Calculated properties

a Si vacancy with added 3 H near the interface of Si3N4 on Si(001), 1.2 Å into the Si from interface 1 by r2SCAN (remark: one site in one model; the defect moves or rebonds away from this site; includes a wider rearrangement of the stack; a nearby site is lower; a lower state of another sort isn't counted; its depth differs with its charge; not checked against measurements) => energy released on binding 3 free H atoms at constant charge +1 9.92 eV
3H-decorated Si vacancy near the Si₂N₂O/Si(001) interface, 3.5 Å into the Si from interface 1 by HSE06 (remark: one site in one model; a broken-symmetry spin state; an unsure charge correction; not checked against measurements) => energy released on binding 3 free H atoms at constant charge +1 11.06 eV, energy released on binding 3 free H atoms, EF = E_VBM of Si 11.26 eV, Eb relative to 3 isolated H atoms (Eb > 0 if bound), EF at midgap of Si 10.57 eV